First-principles data

α-aluminum oxide (#167), Zn-Zn pair (Zn_Al–Zn_Al), charge +1, spin 3/2, about C1 symmetry, nucleus: O with 3 Al at 1.85 to 1.97 Å and 1 Zn at 2.07 Å, 2.69 Å from the atom with the most spin | HSE06 hybrid DFT (remark: the ground state is unsure) | principal component of A(¹⁷O) with the smallest absolute value 2.43 MHz | intermediate-magnitude principal value of the ¹⁷O hyperfine tensor 3.19 MHz | oxygen-17 hyperfine interaction tensor eigenvalue farthest from zero -32.4 MHz | A_iso^core(¹⁷O) 10.1 MHz